Relaxed structures from a DFT study of these cases:
- a Si dangling bond (backed by two Si and one Ge) with Sb in place of the Si near the interface of SiO2 on Si0.5Ge0.5(001) strained to Si
- a Si dangling bond (backed by two Si and one Ge) near the interface of SiO2 on Si0.5Ge0.5(001) strained to Si

They can include metastable forms and reference structures, such as a clean host or a free molecule. Learned potentials proposed many of the starting structures, and made any amorphous part.

A periodic cell (Ge44H5O69SbSi88, charge -2), relaxed in r2SCAN:
207
Lattice="10.8886 0 0 0 10.8886 0 0.5626 0.159 30.5215" pbc="T T T"
O 2.857 8.17 0.114
O 8.376 2.673 0.241
Sb 7.426 7.288 0.365
Si 4.393 4.121 0.641
Si 1.692 7.095 0.597
Si 3.915 9.331 0.65
Si 1.356 1.306 0.759
Si 7.279 1.558 0.777
Si 9.188 9.169 0.762
Si 9.432 3.779 0.882
Si 2.779 5.375 1.855
Si 8.318 5.478 2.045
Ge 0.151 8.246 1.977
Ge 5.576 8.251 1.989
Si 2.812 10.894 2.026
Ge 5.725 2.809 2.071
Si 8.267 10.832 2.128
Ge 0.067 2.613 2.218
Ge 4.175 6.743 3.32
Ge 4.224 1.393 3.386
Si 1.523 4.071 3.399
Ge 9.716 6.806 3.437
Si 1.499 9.559 3.45
Si 7.022 4.157 3.507
Si 6.888 9.55 3.491
Ge 9.581 1.261 3.609
Si 2.88 2.77 4.795
Ge 5.544 5.422 4.848
Si 2.869 8.174 4.751
Si 8.304 8.197 4.793
Si 8.302 2.775 4.893
Ge 0.168 5.39 4.856
Ge 0.137 10.796 4.945
Ge 5.538 10.885 4.885
Ge 1.551 1.377 6.235
Ge 1.573 6.806 6.228
Ge 6.98 6.822 6.23
Si 4.151 9.497 6.228
Ge 6.961 1.385 6.277
Si 4.181 4.075 6.253
Si 9.662 4.065 6.278
Si 9.6 9.472 6.287
Si 2.862 5.403 7.649
Si 8.291 5.396 7.62
Ge 0.142 8.164 7.643
Ge 5.575 8.21 7.636
Si 2.833 10.833 7.627
Si 8.281 10.845 7.65
Ge 0.156 2.741 7.672
Ge 5.57 2.771 7.666
Ge 4.166 1.345 9.022
Ge 9.633 6.761 9.035
Si 1.51 9.516 9.048
Ge 9.621 1.342 9.068
Si 1.549 4.071 9.064
Si 6.985 4.086 9.06
Ge 4.193 6.801 9.063
Si 6.949 9.537 9.062
Si 2.881 2.739 10.45
Si 2.849 8.206 10.447
Si 8.295 8.167 10.396
Ge 5.545 10.871 10.442
Si 8.299 2.753 10.466
Ge 5.6 5.402 10.467
Ge 11.027 5.369 10.451
Ge 11.017 10.824 10.473
Ge 1.562 1.338 11.85
Ge 1.547 6.763 11.841
Si 9.592 9.466 11.822
Si 4.156 9.561 11.85
Ge 6.918 1.387 11.87
Si 4.22 4.056 11.865
Si 9.655 4.055 11.88
Ge 7.008 6.8 11.865
Ge 11.07 2.723 13.248
Si 2.908 5.389 13.242
Ge 10.962 8.106 13.2
Ge 5.582 8.242 13.187
Si 8.218 10.786 13.169
Si 8.334 5.397 13.277
Si 2.859 10.867 13.316
Ge 5.561 2.784 13.368
Ge 9.603 1.236 14.492
Si 1.593 4.063 14.645
Ge 4.259 6.841 14.612
Si 1.456 9.43 14.552
Si 7.02 4.137 14.74
Ge 9.636 6.767 14.75
Si 6.91 9.53 14.668
Ge 4.16 1.386 14.818
Si 10.925 10.7 15.846
Si 8.374 2.646 15.954
Si 2.801 8.159 15.958
Ge 11.13 5.377 16.079
Ge 5.812 5.7 16.105
Si 8.265 8.229 16.066
Si 3.022 2.99 16.207
Ge 5.616 10.883 16.171
O 1.074 0.857 16.575
Si 10.08 3.597 17.229
Si 4.23 4.597 17.345
Si 7.32 1.153 17.41
Si 1.834 6.567 17.38
Si 3.98 9.589 17.351
Si 9.431 9.742 17.356
Si 0.804 1.991 17.695
O 2.3 2.635 17.705
Ge 6.946 7.168 17.757
O 3.071 5.627 17.924
O 8.411 10.917 17.931
H 3.077 10.528 18.078
O 5.015 3.965 18.637
H 9.661 3.974 18.593
O 6.818 1.997 18.727
O 1.117 7.196 18.71
O 9.992 8.952 18.698
Si 5.346 8.536 18.872
O 11.232 1.204 19.042
Si 6.327 3.395 19.373
O 7.551 4.467 19.44
Si 10.641 7.655 19.426
O 9.603 6.397 19.469
Si 8.013 6.027 19.636
O 5.943 9.828 19.736
O 4.766 7.515 20.042
Si 10.935 1.222 20.617
O 5.859 3.096 20.883
O 11.052 8.117 20.93
O 9.344 1.161 20.985
O 0.676 2.584 21.192
O 7.756 6.341 21.235
Si 5.652 10.389 21.226
O 0.714 10.763 21.241
O 4.663 0.774 21.306
O 3.27 2.951 21.528
Si 4.577 7.655 21.643
Si 4.734 2.333 21.741
O 1.602 4.953 21.894
Si 10.947 9.421 21.874
O 7.051 10.874 21.851
O 3.051 7.258 22.007
Si 8.608 0.24 22.107
Si 1.793 3.334 22.07
O 4.946 9.183 22.064
O 9.37 9.7 22.145
O 5.528 6.654 22.478
Si 7.035 6.112 22.669
Si 2.338 6.057 22.819
O 7.025 4.549 23.126
O 5.234 2.528 23.275
O 0.81 9.147 23.271
O 8.751 0.964 23.538
O 1.531 2.83 23.583
O 3.473 5.221 23.616
O 1.336 6.667 23.923
O 7.714 6.969 23.869
Si 6.235 3.507 24.094
H 1.988 3.241 24.323
Si 0.678 8.048 24.443
O 10.028 7.751 24.744
O 7.238 2.572 24.948
Si 8.121 1.215 24.997
O 5.375 4.386 25.149
Si 3.947 5.129 25.15
Si 8.593 7.225 25.204
O 7.219 10.816 25.433
O 2.795 4.225 25.849
O 4.067 6.604 25.781
O 1.385 8.589 25.77
O 9.367 1.448 25.997
O 8.741 5.824 26.014
O 7.978 8.377 26.171
O 5.464 8.845 26.202
H 2.857 10.579 26.284
Si 6.907 9.568 26.434
O 0.798 2.712 26.625
Si 4.568 7.673 26.897
Si 2.17 9.439 26.902
Si 10.199 2.255 27.12
Si 2.066 3.575 27.139
O 9.389 3.621 27.454
Si 8.99 5.195 27.491
O 3.276 8.412 27.534
O 3.134 2.609 27.866
O 5.292 4.146 27.892
O 6.942 10.174 27.936
O 5.426 6.825 27.98
O 1.116 9.989 27.992
O 1.633 4.771 28.118
O 5.401 1.431 28.213
O 10.207 6.035 28.181
O 10.402 1.226 28.349
O 7.607 5.329 28.306
Si 4.604 2.805 28.519
Si 6.024 5.437 28.581
Si 6.176 0.236 29.013
Si 0.588 5.545 29.086
Si 11.111 10.829 29.056
O 10.013 9.846 29.714
O 1.409 6.75 29.777
O 5.114 10.218 29.831
O 7.25 0.954 29.968
O 4.516 3.082 30.104
O 10.895 4.5 30.152
O 5.723 5.373 30.172
O 1.141 0.43 30.271
H 2.49 2.486 30.402

A periodic cell (Ge44H5O69SbSi88, charge -1, net moment 1 μB), relaxed in r2SCAN:
207
Lattice="10.8886 0 0 0 10.8886 0 0.5626 0.159 30.5215" pbc="T T T"
O 2.857 8.163 0.126
O 8.374 2.67 0.248
Sb 7.423 7.274 0.354
Si 4.393 4.119 0.628
Si 1.69 7.085 0.59
Si 3.918 9.326 0.645
Si 1.347 1.291 0.746
Si 7.276 1.55 0.768
Si 9.187 9.159 0.75
Si 9.434 3.778 0.873
Si 2.784 5.373 1.855
Si 8.317 5.478 2.042
Ge 0.15 8.236 1.973
Ge 5.582 8.243 1.983
Si 2.812 10.891 2.021
Ge 5.722 2.802 2.063
Si 8.271 10.828 2.121
Ge 0.075 2.615 2.209
Ge 4.181 6.74 3.316
Ge 4.224 1.388 3.38
Si 1.525 4.071 3.4
Ge 9.716 6.8 3.434
Si 1.495 9.556 3.443
Si 7.016 4.153 3.501
Si 6.889 9.546 3.487
Ge 9.591 1.258 3.595
Si 2.871 8.171 4.75
Si 2.883 2.765 4.796
Ge 5.545 5.424 4.847
Si 8.306 8.191 4.796
Si 8.308 2.767 4.885
Ge 0.172 5.393 4.856
Ge 0.138 10.798 4.942
Ge 5.54 10.888 4.879
Ge 1.549 1.377 6.233
Ge 1.571 6.809 6.227
Ge 6.976 6.82 6.228
Si 4.154 9.5 6.223
Ge 6.961 1.385 6.271
Si 4.184 4.075 6.251
Si 9.664 4.065 6.271
Si 9.604 9.474 6.285
Si 8.295 5.399 7.622
Ge 0.144 8.163 7.647
Ge 5.576 8.21 7.637
Si 2.837 10.839 7.627
Ge 0.158 2.741 7.671
Ge 5.575 2.769 7.667
Si 2.866 5.41 7.651
Si 8.286 10.852 7.652
Ge 4.171 1.348 9.022
Ge 9.639 6.761 9.037
Si 1.511 9.52 9.049
Ge 9.628 1.344 9.07
Si 1.548 4.074 9.063
Si 6.985 4.088 9.062
Ge 4.2 6.803 9.064
Si 6.949 9.54 9.062
Si 8.297 8.167 10.398
Ge 5.548 10.879 10.447
Si 2.884 2.74 10.45
Si 8.303 2.752 10.47
Ge 5.603 5.409 10.472
Ge 11.029 5.373 10.455
Si 2.852 8.206 10.45
Ge 11.022 10.832 10.476
Ge 1.544 6.769 11.843
Si 9.595 9.472 11.821
Ge 1.562 1.346 11.854
Ge 6.916 1.393 11.873
Si 4.221 4.062 11.867
Si 9.659 4.058 11.885
Ge 7.009 6.806 11.87
Si 4.162 9.564 11.855
Si 2.909 5.4 13.249
Ge 10.961 8.109 13.205
Ge 5.585 8.242 13.195
Si 8.218 10.794 13.171
Ge 11.07 2.723 13.259
Si 8.338 5.405 13.284
Si 2.862 10.877 13.321
Ge 5.561 2.788 13.371
Ge 9.603 1.24 14.498
Ge 4.265 6.844 14.619
Si 1.457 9.434 14.554
Si 1.593 4.068 14.65
Si 7.02 4.141 14.742
Si 6.912 9.533 14.671
Ge 4.168 1.389 14.822
Ge 9.64 6.772 14.756
Si 10.931 10.709 15.853
Si 8.374 2.65 15.961
Si 2.802 8.161 15.963
Ge 11.13 5.38 16.087
Ge 5.815 5.703 16.114
Si 8.267 8.231 16.074
Si 3.024 2.991 16.214
Ge 5.617 10.883 16.176
O 1.08 0.873 16.568
Si 10.08 3.6 17.238
Si 7.319 1.157 17.417
Si 4.234 4.596 17.353
Si 1.834 6.571 17.387
Si 3.978 9.593 17.356
Si 9.437 9.745 17.364
Si 0.805 1.993 17.703
O 2.3 2.641 17.708
Ge 6.947 7.174 17.766
O 3.072 5.628 17.917
O 8.413 10.92 17.923
H 3.068 10.538 18.064
O 5.017 3.965 18.64
H 9.658 3.982 18.598
O 6.817 2 18.729
O 1.12 7.2 18.714
O 9.998 8.954 18.698
Si 5.343 8.542 18.881
O 11.225 1.194 19.035
Si 6.329 3.397 19.382
O 7.552 4.471 19.431
Si 10.644 7.658 19.436
O 9.605 6.401 19.465
Si 8.018 6.027 19.643
O 5.941 9.836 19.733
O 4.766 7.516 20.042
Si 10.936 1.223 20.617
O 5.863 3.1 20.888
O 11.052 8.121 20.935
O 9.347 1.165 20.986
O 0.684 2.59 21.169
O 7.756 6.339 21.235
Si 5.652 10.394 21.228
O 0.717 10.765 21.24
O 4.663 0.779 21.304
O 3.273 2.959 21.525
Si 4.576 7.657 21.646
Si 4.734 2.337 21.745
O 7.054 10.879 21.846
O 1.601 4.958 21.887
Si 10.95 9.426 21.881
O 3.05 7.262 22.006
Si 8.609 0.245 22.11
Si 1.793 3.34 22.061
O 4.949 9.185 22.061
O 9.372 9.706 22.147
O 5.528 6.655 22.476
Si 7.034 6.111 22.672
Si 2.335 6.06 22.817
O 7.025 4.549 23.128
O 5.233 2.528 23.278
O 0.812 9.152 23.277
O 8.748 0.97 23.54
O 1.521 2.83 23.569
O 3.471 5.223 23.612
O 1.336 6.67 23.923
O 7.715 6.97 23.868
Si 6.234 3.508 24.099
H 1.978 3.236 24.313
Si 0.678 8.049 24.446
O 10.028 7.753 24.745
Si 8.116 1.214 24.998
O 7.234 2.573 24.955
Si 3.942 5.127 25.145
O 5.373 4.389 25.15
Si 8.594 7.224 25.202
O 7.213 10.813 25.43
O 2.791 4.217 25.841
O 4.056 6.6 25.785
O 1.383 8.588 25.776
O 9.359 1.44 26.005
O 8.741 5.821 26.011
O 7.975 8.372 26.172
O 5.46 8.84 26.198
H 2.854 10.582 26.29
Si 6.903 9.562 26.426
O 0.794 2.702 26.623
Si 4.563 7.67 26.894
Si 2.17 9.438 26.904
Si 10.195 2.25 27.12
Si 2.062 3.567 27.129
O 9.389 3.618 27.46
Si 8.988 5.191 27.486
O 3.276 8.412 27.54
O 3.13 2.604 27.862
O 5.29 4.14 27.893
O 6.939 10.167 27.933
O 5.423 6.822 27.981
O 1.121 9.986 28.004
O 1.631 4.763 28.112
O 5.398 1.429 28.218
O 10.202 6.032 28.185
O 7.606 5.327 28.306
O 10.401 1.225 28.357
Si 4.597 2.801 28.514
Si 6.022 5.435 28.572
Si 6.175 0.229 29.004
Si 0.587 5.538 29.075
Si 11.1 10.819 29.054
O 9.997 9.83 29.703
O 1.411 6.74 29.775
O 5.116 10.213 29.831
O 7.251 0.94 29.968
O 4.502 3.082 30.103
O 10.899 4.497 30.151
O 5.725 5.37 30.169
O 1.104 0.401 30.3
H 2.481 2.449 30.366

A periodic cell (Ge44H5O69SbSi88), relaxed in r2SCAN:
207
Lattice="10.8886 0 0 0 10.8886 0 0.5626 0.159 30.5215" pbc="T T T"
O 2.856 8.161 0.138
O 8.371 2.672 0.255
Sb 7.419 7.268 0.344
Si 4.391 4.119 0.617
Si 1.688 7.081 0.584
Si 3.92 9.326 0.64
Si 1.339 1.286 0.735
Si 9.186 9.156 0.741
Si 7.274 1.547 0.761
Si 9.435 3.781 0.866
Si 2.787 5.373 1.854
Si 8.314 5.482 2.038
Ge 0.147 8.231 1.969
Ge 5.585 8.24 1.979
Si 2.809 10.893 2.017
Ge 5.718 2.8 2.057
Si 8.271 10.829 2.117
Ge 0.079 2.62 2.204
Ge 4.184 6.74 3.311
Ge 4.223 1.388 3.374
Si 1.525 4.074 3.4
Ge 9.715 6.798 3.431
Si 1.491 9.555 3.438
Si 7.01 4.151 3.496
Si 6.887 9.546 3.483
Ge 9.597 1.258 3.585
Si 2.87 8.17 4.75
Si 2.884 2.762 4.798
Ge 5.542 5.427 4.845
Si 8.306 8.187 4.801
Si 8.31 2.76 4.881
Ge 0.172 5.398 4.856
Ge 0.137 10.801 4.939
Ge 5.539 10.893 4.876
Ge 1.543 1.378 6.231
Ge 1.565 6.813 6.226
Ge 6.968 6.821 6.227
Si 4.156 9.505 6.221
Ge 6.955 1.388 6.269
Si 4.185 4.079 6.252
Si 9.664 4.069 6.266
Si 9.606 9.479 6.285
Si 8.296 5.406 7.626
Ge 5.575 8.211 7.64
Si 2.836 10.848 7.63
Ge 0.156 2.741 7.673
Ge 5.575 2.769 7.672
Si 2.865 5.42 7.655
Ge 0.143 8.164 7.653
Si 8.286 10.861 7.658
Ge 4.172 1.351 9.025
Ge 9.643 6.762 9.042
Ge 9.632 1.346 9.075
Si 1.543 4.078 9.065
Si 6.981 4.093 9.067
Ge 4.203 6.806 9.068
Si 1.507 9.525 9.054
Si 6.944 9.544 9.064
Si 8.295 8.166 10.405
Si 2.882 2.741 10.456
Si 8.302 2.752 10.479
Ge 5.601 5.417 10.482
Ge 11.027 5.378 10.463
Si 2.851 8.206 10.459
Ge 11.022 10.84 10.486
Ge 5.546 10.888 10.457
Si 9.592 9.479 11.825
Ge 1.557 1.355 11.865
Ge 6.909 1.401 11.881
Si 4.218 4.068 11.874
Si 9.659 4.063 11.894
Ge 1.536 6.777 11.851
Ge 7.004 6.813 11.88
Si 4.165 9.568 11.866
Ge 10.955 8.113 13.216
Ge 5.582 8.243 13.209
Si 8.214 10.803 13.179
Ge 11.065 2.724 13.275
Si 2.906 5.41 13.261
Si 8.338 5.413 13.296
Si 2.861 10.886 13.331
Ge 5.558 2.792 13.381
Ge 9.598 1.243 14.509
Ge 4.266 6.846 14.631
Si 1.454 9.439 14.561
Si 1.589 4.074 14.661
Si 6.911 9.538 14.68
Ge 4.17 1.392 14.831
Si 7.017 4.144 14.751
Ge 9.64 6.776 14.768
Si 10.932 10.717 15.866
Si 8.371 2.654 15.973
Si 2.8 8.163 15.971
Ge 11.126 5.382 16.101
Ge 5.815 5.707 16.128
Si 8.266 8.236 16.087
Si 3.022 2.992 16.225
Ge 5.614 10.883 16.188
O 1.082 0.889 16.562
Si 10.078 3.602 17.253
Si 7.314 1.161 17.43
Si 4.234 4.597 17.366
Si 1.831 6.576 17.399
Si 3.973 9.596 17.366
Si 9.44 9.75 17.378
Si 0.804 1.996 17.715
O 2.298 2.648 17.715
Ge 6.946 7.181 17.779
O 3.069 5.63 17.917
O 8.411 10.924 17.924
H 3.055 10.546 18.056
O 5.017 3.967 18.648
H 9.652 3.988 18.61
O 6.813 2.004 18.736
O 1.119 7.207 18.72
O 9.999 8.957 18.705
Si 5.338 8.548 18.894
O 11.221 1.183 19.033
Si 6.329 3.401 19.396
O 7.551 4.476 19.428
O 9.605 6.405 19.466
Si 10.644 7.662 19.45
Si 8.021 6.028 19.654
O 5.938 9.843 19.735
O 4.763 7.517 20.044
Si 10.94 1.22 20.621
O 5.865 3.104 20.899
O 11.053 8.124 20.945
O 9.35 1.163 20.988
O 0.689 2.593 21.153
O 7.757 6.34 21.241
Si 5.654 10.397 21.237
O 0.724 10.765 21.244
O 4.668 0.782 21.31
O 3.275 2.962 21.523
Si 4.573 7.657 21.652
Si 4.734 2.339 21.755
O 7.06 10.873 21.847
O 1.6 4.959 21.885
Si 10.957 9.43 21.895
O 3.047 7.262 22.006
Si 8.613 0.247 22.117
Si 1.793 3.34 22.057
O 4.949 9.185 22.062
O 9.38 9.71 22.161
O 5.527 6.652 22.474
Si 7.032 6.11 22.679
Si 2.334 6.058 22.818
O 7.026 4.548 23.133
O 5.231 2.531 23.288
O 0.823 9.153 23.287
O 8.746 0.979 23.544
O 1.515 2.823 23.561
O 3.472 5.221 23.61
O 1.338 6.667 23.928
O 7.708 6.972 23.873
Si 6.235 3.51 24.107
H 1.974 3.223 24.306
Si 0.68 8.045 24.451
O 10.027 7.751 24.741
Si 8.113 1.216 25.003
O 7.232 2.574 24.966
Si 3.941 5.127 25.144
O 5.375 4.395 25.156
Si 8.595 7.223 25.203
O 7.212 10.811 25.43
O 2.792 4.213 25.838
O 4.048 6.599 25.788
O 1.375 8.578 25.79
O 9.353 1.434 26.016
O 8.742 5.819 26.012
O 7.979 8.37 26.177
O 5.461 8.837 26.196
H 2.846 10.58 26.288
Si 6.904 9.559 26.422
O 0.792 2.698 26.622
Si 4.562 7.67 26.892
Si 2.17 9.435 26.906
Si 10.194 2.248 27.121
Si 2.061 3.563 27.122
O 9.392 3.617 27.469
Si 8.987 5.19 27.484
O 3.28 8.416 27.546
O 3.127 2.601 27.862
O 5.29 4.137 27.895
O 6.938 10.162 27.933
O 5.421 6.822 27.982
O 1.127 9.983 28.017
O 1.631 4.759 28.11
O 5.398 1.428 28.223
O 10.198 6.033 28.191
O 7.608 5.328 28.311
O 10.405 1.228 28.366
Si 4.594 2.799 28.509
Si 6.022 5.434 28.565
Si 6.176 0.226 28.997
Si 0.588 5.536 29.066
Si 11.096 10.814 29.052
O 9.987 9.823 29.698
O 1.412 6.737 29.774
O 5.118 10.212 29.834
O 7.252 0.932 29.969
O 4.492 3.081 30.102
O 10.906 4.499 30.154
O 5.726 5.37 30.167
O 1.081 0.383 30.324
H 2.468 2.433 30.342

A periodic cell (Ge44H5O69SbSi88, charge +1, net moment 1 μB), relaxed in r2SCAN:
207
Lattice="10.8886 0 0 0 10.8886 0 0.5626 0.159 30.5215" pbc="T T T"
O 2.851 8.164 0.139
O 8.37 2.672 0.256
Sb 7.409 7.257 0.328
Si 4.387 4.119 0.598
Si 1.683 7.08 0.568
Si 3.92 9.327 0.626
Si 1.331 1.274 0.715
Si 7.272 1.544 0.746
Si 9.177 9.151 0.719
Si 9.439 3.78 0.853
Si 2.79 5.376 1.85
Ge 5.711 2.796 2.044
Si 8.311 5.481 2.032
Ge 0.138 8.232 1.957
Ge 5.586 8.236 1.97
Si 2.807 10.892 2.01
Si 8.274 10.825 2.11
Ge 0.088 2.62 2.193
Ge 4.185 6.743 3.299
Ge 4.221 1.388 3.363
Si 1.525 4.075 3.388
Ge 9.713 6.799 3.419
Si 1.487 9.552 3.421
Si 7.005 4.146 3.477
Si 6.886 9.544 3.471
Ge 9.602 1.26 3.567
Si 2.868 8.168 4.749
Si 2.881 2.761 4.797
Ge 0.171 5.398 4.849
Ge 5.545 5.429 4.84
Si 8.304 8.185 4.8
Si 8.307 2.759 4.877
Ge 0.138 10.799 4.934
Ge 5.539 10.893 4.869
Ge 1.541 1.374 6.222
Si 4.186 4.081 6.24
Ge 1.563 6.81 6.219
Ge 6.967 6.818 6.221
Si 4.157 9.507 6.211
Ge 6.954 1.384 6.261
Si 9.664 4.069 6.254
Si 9.606 9.48 6.276
Si 8.298 5.406 7.63
Ge 5.571 8.209 7.642
Si 2.838 10.847 7.635
Ge 0.153 2.738 7.673
Ge 5.575 2.769 7.672
Si 2.866 5.42 7.658
Ge 0.144 8.162 7.654
Si 8.286 10.86 7.662
Ge 4.172 1.354 9.022
Ge 9.642 6.763 9.04
Si 1.507 9.524 9.05
Ge 9.631 1.347 9.073
Si 1.542 4.075 9.058
Si 6.98 4.092 9.063
Ge 4.202 6.807 9.067
Si 6.942 9.541 9.06
Si 8.292 8.164 10.413
Si 2.88 2.74 10.464
Si 8.299 2.752 10.488
Ge 5.602 5.417 10.488
Ge 11.03 5.379 10.469
Si 2.849 8.205 10.468
Ge 11.023 10.84 10.491
Ge 5.546 10.889 10.462
Si 9.593 9.478 11.826
Ge 1.556 1.353 11.867
Ge 6.906 1.401 11.884
Si 4.218 4.069 11.876
Si 9.658 4.064 11.894
Ge 1.536 6.774 11.856
Ge 7.003 6.811 11.885
Si 4.165 9.569 11.867
Ge 10.953 8.111 13.225
Ge 5.58 8.242 13.22
Si 8.213 10.802 13.186
Ge 11.063 2.723 13.284
Si 2.908 5.409 13.272
Si 8.339 5.412 13.307
Si 2.862 10.886 13.342
Ge 5.557 2.792 13.391
Ge 9.594 1.244 14.514
Ge 4.265 6.845 14.64
Si 1.455 9.437 14.565
Si 1.588 4.072 14.667
Si 6.912 9.538 14.686
Ge 4.169 1.392 14.838
Si 7.016 4.145 14.759
Ge 9.64 6.775 14.777
Si 10.931 10.718 15.872
Si 8.372 2.655 15.984
Si 2.799 8.164 15.981
Ge 11.127 5.38 16.111
Ge 5.816 5.71 16.139
Si 8.266 8.236 16.097
Si 3.022 2.992 16.237
Ge 5.614 10.883 16.196
O 1.08 0.9 16.552
Si 10.078 3.602 17.264
Si 7.314 1.161 17.441
Si 4.235 4.596 17.378
Si 1.831 6.577 17.411
Si 3.972 9.597 17.372
Si 9.443 9.751 17.39
Si 0.804 1.991 17.723
O 2.298 2.644 17.722
Ge 6.948 7.181 17.788
O 3.07 5.63 17.92
O 8.411 10.924 17.925
H 3.051 10.552 18.052
H 9.65 3.991 18.618
O 6.812 2.005 18.741
O 5.02 3.966 18.653
O 1.118 7.209 18.726
O 10.002 8.956 18.71
Si 5.338 8.551 18.903
O 11.215 1.165 19.027
Si 6.33 3.401 19.407
O 7.553 4.475 19.425
O 9.606 6.405 19.466
Si 10.645 7.662 19.463
Si 8.025 6.024 19.663
O 5.936 9.848 19.734
O 4.762 7.517 20.044
Si 10.941 1.217 20.621
O 5.868 3.105 20.907
O 9.352 1.163 20.987
O 11.052 8.125 20.954
O 0.696 2.595 21.128
O 7.755 6.339 21.243
Si 5.654 10.4 21.241
O 0.727 10.765 21.246
O 4.669 0.785 21.31
O 3.277 2.967 21.521
Si 4.57 7.658 21.655
Si 4.732 2.341 21.761
O 7.063 10.874 21.845
O 1.597 4.962 21.874
Si 10.96 9.434 21.904
Si 1.79 3.344 22.045
O 3.043 7.265 22.002
Si 8.615 0.251 22.12
O 4.95 9.185 22.061
O 9.383 9.716 22.169
O 5.524 6.651 22.473
Si 7.028 6.109 22.682
Si 2.331 6.059 22.812
O 7.024 4.547 23.134
O 5.229 2.531 23.293
O 0.827 9.155 23.295
O 8.743 0.989 23.544
O 1.501 2.823 23.545
O 3.47 5.22 23.601
O 1.338 6.665 23.926
O 7.706 6.974 23.871
Si 6.233 3.511 24.11
H 1.962 3.216 24.292
Si 0.68 8.041 24.453
O 10.027 7.747 24.74
Si 8.107 1.218 25.002
O 7.229 2.577 24.974
Si 3.937 5.128 25.135
O 5.372 4.401 25.157
Si 8.594 7.223 25.199
O 7.207 10.811 25.424
O 2.789 4.21 25.828
O 4.037 6.598 25.787
O 1.371 8.57 25.798
O 9.344 1.427 26.023
O 8.738 5.817 26.009
O 7.978 8.367 26.176
O 5.459 8.835 26.186
H 2.84 10.581 26.279
Si 6.902 9.555 26.41
O 0.787 2.693 26.613
Si 4.558 7.67 26.882
Si 2.171 9.434 26.901
Si 10.191 2.246 27.117
Si 2.056 3.559 27.107
O 9.393 3.617 27.473
Si 8.983 5.187 27.477
O 3.284 8.421 27.547
O 3.12 2.598 27.854
O 5.285 4.136 27.891
O 6.934 10.157 27.925
O 5.419 6.824 27.977
O 1.136 9.986 28.023
O 1.627 4.755 28.1
O 5.395 1.431 28.222
O 10.189 6.034 28.193
O 7.606 5.325 28.311
O 10.408 1.232 28.37
Si 4.585 2.8 28.498
Si 6.019 5.435 28.551
Si 6.175 0.225 28.982
Si 11.088 10.809 29.043
Si 0.586 5.534 29.05
O 9.973 9.812 29.679
O 1.413 6.733 29.764
O 5.119 10.214 29.829
O 7.253 0.925 29.961
O 4.474 3.084 30.095
O 10.912 4.5 30.151
O 5.725 5.371 30.159
O 1.046 0.359 30.346
H 2.456 2.402 30.3
